the gas-phase dissociative ionization e⁻ + 1,2,4,5-C6H2F4 → C6H2F3⁺ (SMILES Fc1[c]cc(F)c(F)c1) + F + 2 e⁻, parent molecule: 1,2,4,5-tetrafluorobenzene by PBE0-D3(BJ)//ωB97X-D3(BJ) → thermochemical threshold Eth(0 K) 14.37 eV
electron-attachment-induced fragmentation of vapor-phase PtF6 into PtF5⁻ and neutral F by PBE0-D3(BJ)//ωB97X-D3(BJ) (remark: not checked against measurements) → thermochemical threshold Eth(0 K) -3.34 eV
the gas-phase dissociative electron attachment e⁻ + MoCpH(CO)2 → MoH(CO)2 + Cp⁻ by ωB97M-V//ωB97X-D3(BJ) (remark: not checked against measurements; a ground state's spin is unsure) → thermochemical threshold Eth(0 K) 2.57 eV
electron-attachment-induced fragmentation of vapor-phase CF3COF into CF2CFO⁻ and neutral F, parent molecule: trifluoroacetyl fluoride by B2GP-PLYP-D3(BJ)//ωB97X-D3(BJ) (remark: not checked against measurements) → thermochemical threshold Eth(0 K) 2.82 eV
gas-phase dissociative electron attachment e⁻ + Hf(NMe2)(OH)2 → Hf(OH)2⁻ + NMe2 by B2GP-PLYP-D3(BJ)//ωB97X-D3(BJ) (remark: not checked against measurements) → thermochemical threshold Eth(0 K) 3.69 eV
reaction NiHBr(g) + e⁻ → NiBr⁺(g) + H(g) + 2e⁻ by ωB97M-V//ωB97X-D3(BJ) (remark: not checked against measurements; a ground state's spin is unsure) → thermochemical threshold Eth(0 K) 11.27 eV
electron-attachment-induced fragmentation of vapor-phase BiOF into BiO⁻ and neutral F by ωB97M-V//ωB97X-D3(BJ) (remark: not checked against measurements) → thermochemical threshold Eth(0 K) 2.62 eV
gas-phase ion-pair formation e⁻ + Ru(allyl)(CO) → Ru(CO)⁺ + allyl⁻ + e⁻ by r²SCAN-D4//ωB97X-D3(BJ) (remark: not checked against measurements) → thermochemical threshold Eth(0 K) 10.24 eV
the gas-phase dissociative electron attachment e⁻ + FCO → CF⁻ + O by B2GP-PLYP-D3(BJ)//ωB97X-D3(BJ) (remark: not checked against measurements) → thermochemical threshold Eth(0 K) 6.41 eV
gas-phase ion-pair formation e⁻ + IrCp(thf) → Ir(thf)⁺ (rearranged) + Cp⁻ + e⁻, thf: tetrahydrofuran by r²SCAN-D4//ωB97X-D3(BJ) (remark: not checked against measurements; a ground state's spin is unsure) → thermochemical threshold Eth(0 K) 6.69 eV
gas-phase dissociative ionization e⁻ + Mo(MeCp)(CO)2(NO) → Mo(CO)2(NO)⁺ + MeCp + 2 e⁻ by r²SCAN-D4//ωB97X-D3(BJ) (remark: not checked against measurements) → thermochemical threshold Eth(0 K) 11.67 eV
gas-phase dissociative ionization e⁻ + PhNHMe → C7H8N⁺ (SMILES C[N]c1ccccc1) + H + 2 e⁻, parent molecule: N-methylaniline by PBE0-D3(BJ)//ωB97X-D3(BJ) → thermochemical threshold Eth(0 K) 11.31 eV